Sc6O5 [C2/m], neutral O vacancy (site 3 of 3), 33-atom cell by DFT-LDA => D(E) averaged from about 0.4 eV below to about 0.4 eV above EF 0.492 states/eV per atom
La2PbTiO6 [R3], fluorine-for-oxygen substitution (F_O) (site 1 of 2), sublattice concentration 1/24 by DFT (r2SCAN) => total spin magnetic moment of the cell 0.999 μB, largest local magnetic moment (spin contribution) 0.261 μB
CsVAsPS7 [P1] by TM => magnetization M 0.18 μB/atom
Mn [I-43m], substitutional cadmium atom (Cd_Mn) (site 3 of 4), sublattice concentration 1/29 by PET-OMat-S (machine-learned potential) => substitution energy 3.18 eV